Calculations on a 2D sheet of bismuth sulphide (+1% biaxial strain in its plane) with WC yield a hole eff. mass (directional harmonic avg.) of 0.994 mₑ.

With DFT (PBEsol), we obtain for alpha-elemental gallium (+2% uniaxial strain along [010], other dimensions held) a D(E) averaged from about 0.2 eV below to about 0.2 eV above EF of 0.214 states/eV per atom, an average Fermi velocity of 8.012 10⁵ m/s, a total energy per atom referenced to zero strain of 2.968 meV per atom and a σ_uniaxial (tensile > 0) of 2.449 GPa.